Simulation summary

Q: What does AMSET without the carriers' screening of phonons (r²SCAN's bands fitted to HSE06's, with spin-orbit coupling) give for kesterite copper zinc germanium sulfide (I-4)?
A: The AMSET-calculated hole mobility μh at 600 K is 23 cm²/Vs, the p-type PF_max (AMSET, 600 K) is 30.9 μW/(cm K²), the thermoelectric power from AMSET for 10¹⁹ holes/cm³ at 600 K is 484 μV/K, the dimensionless figure of merit at 600 K, optimized over hole concentration, for an assumed phonon thermal conductivity is 0.98, the hole mobility μh at 600 K along the second-highest-mobility axis (AMSET) is 22 cm²/Vs and the 1/τ_POP (holes, pure crystal, 600 K) is 82.6 per ps.

Q: What does r2SCAN meta-GGA give for the (001) surface plane of ordered Hf0.8Zr0.2N (I4/m)?
A: The surface energy σ is 1.6 J m⁻².

Q: What does r²SCAN, for one domain at 0 K give for Li2ZrWO6 (R3)?
A: The magnitude of the longitudinal piezoelectric coefficient d33 along c is 5.0 pC/N.

Task: estimate the r2SCAN meta-GGA result for In3Te2 (R-3m).
Answer: minimum over directions of the r2SCAN phonon-limited resistivity ρ at 300 K 27.07 uOhm cm, ρ_max/ρ_min over crystal directions in r2SCAN 1.80, Ziman resistivity ρe-ph at T = 77 K (r²SCAN) 7.02 uOhm cm, temperature coefficient of resistivity (TCR) due to electron-phonon scattering at 300 K, calculated with r2SCAN 0.341 % per K, r2SCAN Drude scattering time τ at 300 K 8.0 fs and unscreened plasma frequency ωp from the r²SCAN functional 4.38 eV